At the optPBE-vdW level, VTi2ZrGe2 in P4mm shows a N(E) within ~0.2 eV of EF of 0.965 states/eV per atom.
At the PBEsol+D3 level, Cu3AsS4 in P-43m (+2.4% biaxial strain in the (001) plane) shows a N(E) within ~0.2 eV of EF of 0.309 states/eV per atom, a strain energy of 5.051 meV/atom and an average in-plane stress (σxx + σyy)/2 (tensile > 0) of 1.920 GPa.
According to HISS, Ta3V in Cmcm has a N(E) within ~0.2 eV of EF of 1.090 states/eV per atom.
At the optPBE-vdW level, Pt5Rh in C2/m (+1.2% uniaxial strain along [100]) shows a N(E) within ~0.2 eV of EF of 2.001 states/eV per atom, a strain energy of 1.091 meV/atom and a uniaxial normal stress (compression negative) of 1.877 GPa.